{"formula": "a-La0.79Y0.21OxNy (N/(N+O) = 0.38)", "xc": "r²SCAN+rVV10", "remark": "a learned potential made the glass", "dens. [g/cm^3]": 5.873, "E [GPa]": 72.1, "cation coordination number (mean)": 5.47, "average bond distance [Å]": 2.434, "formation energy per atom (E_form) [eV per atom]": -2.74}